Simulation summary

a-InGaZnO4 (cooling rate 3 K/ps), In atom (neighbours O at 2.11, 2.14, 2.14, 2.20 and 2.22 Å; nearest metal Zn at 2.99 Å; 5.42 Å from the defect) at an O vacancy (charge +1; the missing O was bonded to 1 In, 1 Ga and 2 Zn; nearest metals Zn at 1.9 Å, Ga at 2.0 Å, In at 2.5 Å, Zn at 2.9 Å and Ga at 3.7 Å)
functional: LAK on r²SCAN geometries
remark: a learned potential made the glass; this form is never the stable one in HSE06
net s spin on the atom (in its PAW sphere): 0.003 electrons
net p spin on the atom (in its PAW sphere): 0.001 electrons
net d spin on the atom (in its PAW sphere): 0.001 electrons